{"compound": "orthorhombic Bi1 Ir1 O8 Sc2", "space_group": "Cmmm", "system": "neutral Ir_Sc center, 24-atom cell", "method": "BLYP", "remark": "not the ground state", "calculated largest E_g near the Fermi energy [eV]": 0.390, "calculated gap between the highest occupied and lowest unoccupied levels [eV]": 0.000}
{"compound": "tetragonal Al2 Ir3 Ta1", "space_group": "P4/mmm", "system": "Ni_Al center, 1 in 8", "method": "HISS", "density of states N(E) averaged over approximately E_F ± 0.4 eV [states/eV per atom]": 0.266, "DOS spin polarization near E_F [%]": -6.97, "max. atomic spin moment m_s [μ_B]": 1.364}
{"compound": "AgNiS2", "space_group": "P63/mmc", "system": "(11-20) surface, 6.6 Å film", "method": "r2SCAN", "surface energy γ [J/m²]": 0.6}
{"compound": "tetragonal Ga4 Ir1 Ni3 Y2", "space_group": "P-4m2", "system": "neutral V_Ga center (site 3 of 3), 30-atom cell", "method": "r2SCAN", "density of states N(E) averaged over approximately E_F ± 0.4 eV [states/eV per atom]": 0.591}
{"compound": "trigonal Al1 Mo2 N4 W1", "space_group": "P3m1", "method": "PBEsol", "atomic volume [Å³/atom]": 11}
{"compound": "orthorhombic Ba2 Bi2 Sn1", "space_group": "Immm", "system": "(001) surface plane, 10.2 Å film", "method": "MGGAC", "density of states N(E) averaged over approximately E_F ± 0.2 eV [states/eV per atom]": 0.377}
{"compound": "tetragonal Co1 Fe6", "space_group": "I4/mmm", "method": "r2SCAN", "atomic volume [Å³/atom]": 12}
{"compound": "monoclinic Al5 Mg7 Sr1", "space_group": "Cm", "system": "neutral Al_Mg center (next to 4 Al, 9 Mg and 1 Sr), 26-atom cell, from the pure elements", "method": "MACE-MPA-0 (machine-learned potential)", "energy of formation [eV]": 0.2}
{"compound": "orthorhombic Al1 Ga2 Ru3", "space_group": "Cmmm", "method": "OFR2", "remark": "doubtful: it includes the strain energy of another functional's geometry", "formation energy [eV per atom]": -0.4}
{"compound": "TiPt4S3Se7", "space_group": "P3m1", "method": "rev-vdW-DF2", "remark": "doubtful: the average over energy may be far from the value at the Fermi level itself, and can even change the other way", "density of states N(E) averaged over approximately E_F ± 0.4 eV [states/eV per atom]": 0.243}
{"compound": "tetragonal Bi1 Mg2 Pd1", "space_group": "P4/mmm", "method": "r2SCAN", "density of states N(E) averaged over approximately E_F ± 0.4 eV [states/eV per atom]": 0.336}
{"compound": "1T-TiS2", "space_group": "P-3m1", "system": "Se_Ti center, 1 in 9", "method": "HSE06+D3(BJ)", "remark": "doubtful: it includes the strain energy of another functional's geometry", "substitution energy E_sub [eV]": 5.6}
{"compound": "monoclinic Sb5 Se1 Y6", "space_group": "C2/m", "system": "neutral V_Y center (site 2 of 2), 36-atom cell", "method": "r2SCAN", "mean outward NN displacement Δr around the defect [angstrom]": 0.007, "largest displacement magnitude among host-lattice atoms [angstrom]": 0.148}
{"compound": "monoclinic As5 Bi3 Te6", "space_group": "Pm", "method": "SCAN+rVV10", "calculated energy band gap [eV]": 0.0}
{"compound": "PuRu", "space_group": "Pm-3m", "method": "WC", "remark": "doubtful", "total magnetic moment per atom [μB/atom]": 2.1}
{"compound": "Ca2Al3", "space_group": "Fdd2", "system": "(100) surface, 7.6 Å film", "method": "r2SCAN+D4", "surface energy γ [J/m²]": 0.9}
{"compound": "monoclinic ordered Zn0.5Cd2.5BeS2Te2", "space_group": "Cm", "method": "r2SCAN", "formation energy [eV per atom]": -0.7}
{"compound": "rhombohedral Cs5 Cu1 Sb2", "space_group": "R-3m", "system": "(11-20) surface plane, 9.5 Å film", "method": "PBEsol", "CBM depth below vacuum [eV]": 2.0}
{"compound": "cubic Ga1 Rh3", "space_group": "Pm-3m", "method": "r2SCAN", "lattice parameter along the a axis [angstrom]": 3.806, "D_calc [g cm⁻³]": 11.40, "average nearest-neighbor distance [angstrom]": 2.691, "minimum distance between any two atoms [angstrom]": 2.691}
{"compound": "orthorhombic Au1 Sr2 Zn3", "space_group": "Fmmm", "system": "neutral Sr_i center, 36-atom cell, from the pure elements", "method": "PBEsol", "energy of formation [eV]": 2.0}
{"compound": "rhombohedral C1 Se3 Ta3", "space_group": "R-3", "method": "vdW-DF3-opt2", "formation energy [eV per atom]": -0.7}
{"compound": "Ti3GaCN", "space_group": "P-3m1", "system": "neutral Ti vacancy (next to 6 N), 48-atom cell", "method": "HSE12s", "density of states N(E) averaged over approximately E_F ± 0.4 eV [states/eV per atom]": 0.281}
{"compound": "Fr2 I4 Sn1", "system": "slab cut parallel to the (100) plane, about 9 Å thick (on the ordered crystal's own axes)", "method": "TASK", "valence band maximum below the vacuum level [eV]": 4.6}
{"compound": "rhombohedral Au1 Ba1 Mg1 Zn1", "space_group": "R3m", "system": "neutral V_Au center, 32-atom cell, from the pure elements", "method": "r2SCAN", "energy of formation [eV]": 2.0}
{"compound": "C40 TaSi2", "space_group": "P6422", "system": "(11-20) surface, 10.3 Å film", "measured": "TaSi2 (P6222): work function = 4.71 eV (298 K)", "method": "HSE06", "work function Φ [eV]": 4.2}
{"compound": "CaAu2GeS2Se2", "space_group": "C2", "system": "Ga substituting for Ge, 1 in 4", "method": "HSE06+D3(BJ)", "calculated largest E_g near the Fermi energy [eV]": 1.241, "calculated gap between the highest occupied and lowest unoccupied levels [eV]": 0.000}
{"compound": "B-Ta2O5", "space_group": "C2/c", "system": "Ir_Ta center, 1 in 8", "method": "HSE06", "remark": "doubtful: the result may have an error that comes from the set-up or the analysis", "max. atomic spin moment m_s [μ_B]": 0.815}
{"compound": "ZrCo2Al", "space_group": "Fm-3m", "system": "(110) surface, 4.2 Å film", "method": "PBEsol", "calculated energy band gap [eV]": 0.0}
{"compound": "triclinic P2 Pt1 Si3", "space_group": "P1", "system": "Sb_Si center (site 3 of 6), 1 in 24", "method": "PBEsol", "substitution energy E_sub [eV]": 1.7}
{"compound": "SrMgZn2F8", "space_group": "Cmmm", "system": "(010) surface, 10.6 Å film", "method": "r2SCAN", "valence band maximum below the vacuum level [eV]": 7.7}
{"compound": "orthorhombic Co1 Ti3", "space_group": "Imm2", "system": "(100) surface plane, 7.1 Å film", "method": "HSE06", "remark": "doubtful: it includes the strain energy of another functional's geometry", "surface energy γ [J/m²]": 2.3}
{"compound": "MoNi7", "space_group": "Amm2", "method": "r2SCAN", "lattice parameter along the a axis [angstrom]": 4.065, "cell length b [angstrom]": 5.002, "c-axis lattice parameter [angstrom]": 8.662, "D_calc [g cm⁻³]": 9.558, "average nearest-neighbor distance [angstrom]": 2.478, "average distance d_avg from Mo to the 12 nearest atoms [angstrom]": 2.504}